When the aqueous conversion of [CuBr(H2O)4]⁺ (square pyramidal, doublet) to [CuBr(H2O)5]⁺ (octahedral, doublet) (balanced by liquid water) is calculated with LC-ωPBE-D3(BJ)/SMD//B3LYP-D4 with no outer waters (remark: not checked against measurements), the standard Gibbs free energy change at 25 °C is 10.2 kJ/mol.

When the aqueous conversion of [Co(NH3)2(OH)(H2O)3]⁺ (octahedral, quartet) to [Co(NH3)2(OH)(H2O)]⁺ (tetrahedral, quartet) (balanced by liquid water) is calculated with PBE0-D3(BJ)/SMD//B3LYP-D4 with no outer waters (remark: not checked against measurements), the standard Gibbs free energy change at 25 °C is -23.2 kJ/mol.

When the aqueous conversion of [Co(HO2)(H2O2)(O2)(H2O)3] (octahedral, quintet, ligand bound by 2 O and 1 OH, protonated at O ×2 and coordinated O) to [Co(HO2)3(H2O)3] (octahedral, singlet, ligand bound by 3 O, protonated at O ×3) (balanced by liquid water; ligand, in any protonation state: peroxide) is calculated with ωB97M-V/SMD//B3LYP-D4 with no outer waters (remark: not checked against measurements; a ligand is largely a radical, so the oxidation state is only formal), the standard Gibbs free energy change at 25 °C is 35.1 kJ/mol.

When the aqueous conversion of [Ni(NH3)2(OH)(H2O)3]⁺ (octahedral, triplet) to [Ni(NH3)2(OH)(H2O)2]⁺ (square pyramidal, triplet) (balanced by liquid water) is calculated with LC-ωPBE-D3(BJ)/SMD//B3LYP-D4 with no outer waters (remark: not checked against measurements), the standard Gibbs free energy change at 25 °C is 0.4 kJ/mol.

When the aqueous conversion of [In(C4H13N3)(H2O)3]³⁺ (distorted octahedral, singlet, ligand bound by 3 amine N) to [In(C4H14N3)(OH)(H2O)3]³⁺ (octahedral, singlet, ligand bound by 2 amine N, protonated at amine N) (balanced by liquid water; ligand, in any protonation state: diethylenetriamine) is calculated with ωB97M-V/SMD//B3LYP-D4 with no outer waters (remark: not checked against measurements), the standard Gibbs free energy change at 25 °C is 6.5 kJ/mol.

When the aqueous conversion of [Si(C3H2O4)(OH)4]²⁻ (trigonal bipyramidal, singlet, ligand bound by 1 carboxyl O) to [SiO(C3H2O4)(OH)2]²⁻ (tetrahedral, singlet, ligand bound by 1 carboxyl O) (balanced by liquid water; ligand, in any protonation state: malonate) is calculated with PBE0-D3(BJ)/SMD//B3LYP-D4 with no outer waters (remark: not checked against measurements), the standard Gibbs free energy change at 25 °C is 22.7 kJ/mol.

We ran r2SCAN-D4/SMD//B3LYP-D4 with no outer waters on the aqueous conversion of [Hf(C2O4)(OH)2(H2O)3] (pentagonal bipyramidal, singlet, ligand bound by 2 carboxyl O) to [Hf(C2O4)(OH)2(H2O)2] (octahedral, singlet, ligand bound by 2 carboxyl O) (balanced by liquid water; ligand, in any protonation state: oxalate) (remark: not checked against measurements) and found that its standard Gibbs free energy change at 25 °C is 1.0 kJ/mol.

When the aqueous conversion of [Zn(NH3)(H2O)5]²⁺ (octahedral, singlet) to [Zn(NH3)(H2O)4]²⁺ (trigonal bipyramidal, singlet) (balanced by liquid water) is calculated with LC-ωPBE-D3(BJ)/SMD//B3LYP-D4 with no outer waters (remark: not checked against measurements), the standard Gibbs free energy change at 25 °C is 2.1 kJ/mol.

We ran PBE0-D3(BJ)/SMD//B3LYP-D4 with no outer waters on the aqueous conversion of [Fe(CN)5(H2O)]³⁻ (octahedral, singlet, ligand bound by 5 C) to [Fe(CN)5]³⁻ (trigonal bipyramidal, quintet, ligand bound by 5 C) (balanced by liquid water; ligand, in any protonation state: cyanide) (remark: not checked against measurements; a species may have a lower form) and found that its standard Gibbs free energy change at 25 °C is 41.1 kJ/mol.

We ran PBE0-D3(BJ)/SMD//B3LYP-D4 with no outer waters on the aqueous conversion of [In(NO3)3(H2O)3] (octahedral, singlet, ligand bound by 3 O) to [In(NO3)3(H2O)4] (capped trigonal prismatic, singlet, ligand bound by 3 O) (balanced by liquid water; ligand, in any protonation state: nitrate) (remark: not checked against measurements) and found that its standard Gibbs free energy change at 25 °C is 26.1 kJ/mol.

We ran ωB97M-V/SMD//B3LYP-D4 with 12 explicit outer waters and a learned potential's vibrations on the aqueous conversion of C4H5O5⁻ (singlet, closed by a hydrogen bond from an acidic OH to another of its oxygens, protonated at alcohol O and carboxyl O) to C4H5O5⁻ (singlet, protonated at alcohol O and carboxyl O) (ligand, in any protonation state: L-malate) (remark: not checked against measurements; unsure by about 10 kJ/mol) and found that its standard Gibbs free energy change at 25 °C is 2.0 kJ/mol.

When the aqueous conversion of [MoO2(C4H4O6)(OH)(H2O)]⁻ (distorted octahedral, singlet, ligand bound by 1 alcohol O and 1 carboxyl O, protonated at alcohol O and carboxyl O) to [MoO2(C4H4O6)(OH)]⁻ (octahedral, singlet, ligand bound by 1 alcohol O and 2 carboxyl O, protonated at alcohol O and carboxyl O) (balanced by liquid water; ligand, in any protonation state: L-tartrate) is calculated with r2SCAN-D4/SMD//B3LYP-D4 with no outer waters (remark: not checked against measurements), the standard Gibbs free energy change at 25 °C is -0.3 kJ/mol.